First-principles data

We ran PBE on B1 PbTe (uniaxially strained by +2.4% along [001]) and found that its lowest optical phonon at the zone centre (negative if imaginary) is -39.88 cm⁻¹.
When Si5C3Ge2 in No. 156 is calculated with SevenNet-l3i5 (machine-learned potential), the lowest optical phonon at the zone centre (negative if imaginary) is 35.80 cm⁻¹.
When wurtzite CdTe in P63mc is calculated with Stillinger-Weber (force field), the lowest optical phonon at the zone centre (negative if imaginary) is 53.40 cm⁻¹.
When AuZn3 in P-6m2 is calculated with PBEsol, the lowest optical phonon at the zone centre (negative if imaginary) is 67.48 cm⁻¹.
When HfSiO4 in No. 65 ((001) plane strained biaxially by -1.2%) is calculated with PET-MAD-S 1.6 (machine-learned potential), the lowest optical phonon at the zone centre (negative if imaginary) is 140.2 cm⁻¹.
We ran PBE on Mg5ZnSe6 in No. 146 and found that its lowest optical phonon at the zone centre (negative if imaginary) is 55.96 cm⁻¹.
When a 2D sheet of ordered W0.5Mo0.5S2 (+1.5% equibiaxial in-plane strain) is calculated with PET-OMat-S (machine-learned potential), the lowest optical phonon at the zone centre (negative if imaginary) is 139.4 cm⁻¹.
We ran r²SCAN on VFe2Al in No. 225 (-4.5% uniaxial deformation along [001], cell otherwise fixed) and found that its lowest optical phonon at the zone centre (negative if imaginary) is 267.3 cm⁻¹.
We ran PBEsol on a 2D sheet of TaS2 (in the TaSe2 lattice) and found that its lowest optical phonon at the zone centre (negative if imaginary) is 201.0 cm⁻¹.
We ran MACE-MPA-0 (machine-learned potential) on a 2D sheet of SnSe (+1.5% equibiaxial in-plane strain) and found that its lowest optical phonon at the zone centre (negative if imaginary) is 42.91 cm⁻¹.
We ran PET-OMAD-S+D3(BJ) (machine-learned potential) on In2Ga2Se3Te in No. 8 and found that its lowest optical phonon at the zone centre (negative if imaginary) is 41.06 cm⁻¹.
We ran PET-MAD-S 1.6 (machine-learned potential) on TiRuIrAl in No. 99 (uniaxially strained by +1.5% along [001]) and found that its lowest optical phonon at the zone centre (negative if imaginary) is 125.9 cm⁻¹.
When In3BP2As2 in No. 25 is calculated with r²SCAN, the lowest optical phonon at the zone centre (negative if imaginary) is 37.07 cm⁻¹.
When BaSrHf2O6 in No. 38 is calculated with SevenNet-l3i5+D3(BJ) (machine-learned potential) (remark: doubtful), the lowest optical phonon at the zone centre (negative if imaginary) is 47.52 cm⁻¹.
We ran PET-MAD-S 1.6 (machine-learned potential) on GaAlBN3 in P3m1 (at 2.5 GPa) and found that its lowest optical phonon at the zone centre (negative if imaginary) is 149.7 cm⁻¹.
When MnFe2Pd in P-6m2 is calculated with MACE-MPA-0 (machine-learned potential), the lowest optical phonon at the zone centre (negative if imaginary) is 74.02 cm⁻¹.
We ran PET-OMat-S (machine-learned potential) on K3VBi2O9 in No. 123 and found that its lowest optical phonon at the zone centre (negative if imaginary) is -500.8 cm⁻¹.
We ran MACE-MPA-0 (machine-learned potential) on Fe7Mo in No. 229 and found that its lowest optical phonon at the zone centre (negative if imaginary) is 152.1 cm⁻¹.
When MnGeO4 in No. 65 is calculated with MACE-MPA-0 (machine-learned potential) (remark: not the ground state), the lowest optical phonon at the zone centre (negative if imaginary) is 130.1 cm⁻¹.
We ran MACE-MPA-0 (machine-learned potential) on MgHg3SeTe3 in No. 123 and found that its lowest optical phonon at the zone centre (negative if imaginary) is -101.4 cm⁻¹.
When Sc3YGaN5 in No. 8 is calculated with PET-OMat-S (machine-learned potential), the lowest optical phonon at the zone centre (negative if imaginary) is 92.10 cm⁻¹.
When RbOH in No. 63 ((001) plane strained biaxially by +2%) is calculated with revPBE (remark: doubtful: it relaxed to a cell whose proportions differ from the given one's by over 8%), the lowest optical phonon at the zone centre (negative if imaginary) is 48.55 cm⁻¹.
When ScInGa2O6 in No. 8 is calculated with MACE-MPA-0 (machine-learned potential), the lowest optical phonon at the zone centre (negative if imaginary) is 80.26 cm⁻¹.
We ran PET-OMat-S (machine-learned potential) on Pr2NiTiO6 in Fm-3m and found that its lowest optical phonon at the zone centre (negative if imaginary) is -251.1 cm⁻¹.
We ran PBEsol on wurtzite GaN (uniaxially strained by -1.2% along [1-100]) and found that its lowest optical phonon at the zone centre (negative if imaginary) is 135.7 cm⁻¹.
We ran Tersoff (force field) on zincite (ZnO) (uniaxially strained by +1.6% along [1-100]) and found that its lowest optical phonon at the zone centre (negative if imaginary) is 140.9 cm⁻¹.
When CdZnSSe in No. 156 (-2.4% uniaxial deformation along [0001], cell otherwise fixed) is calculated with Stillinger-Weber (force field), the lowest optical phonon at the zone centre (negative if imaginary) is 94.32 cm⁻¹.
When a 2D sheet of CdI2 (+3% equibiaxial in-plane strain) is calculated with r²SCAN, the lowest optical phonon at the zone centre (negative if imaginary) is 48.63 cm⁻¹.
When hexagonal-diamond Ge in P63/mmc (+2.4% uniaxial strain along [11-20]) is calculated with PBE, the lowest optical phonon at the zone centre (negative if imaginary) is 51.19 cm⁻¹.
When ordered Sn0.1Si0.4Ge0.5 in No. 82 is calculated with GFN1-xTB (tight binding), the lowest optical phonon at the zone centre (negative if imaginary) is 72.38 cm⁻¹.
When ordered Si0.25Ge0.75 in No. 187 (+2% uniaxial deformation along [1-100], cell otherwise fixed) is calculated with MACE-MPA-0 (machine-learned potential), the lowest optical phonon at the zone centre (negative if imaginary) is 59.98 cm⁻¹.
When ScRuAl2O6 in No. 146 is calculated with PET-OMat-S (machine-learned potential), the lowest optical phonon at the zone centre (negative if imaginary) is 209.0 cm⁻¹.